Calculated properties

Compound  Space group  System  Method  Remark  Result
monoclinic VInO4  C2/m, #12  -  GGA-PBEsol  -  calculated largest energy gap near the Fermi level 2.943 eV; calculated occupied-unoccupied gap 2.943 eV
cubic ordered Mg0.75Zn0.25O  P-43m, #215  N-for-O substitution, 1/16 substitution  RS-DDH  doubtful  calculated largest energy gap near the Fermi level 2.100 eV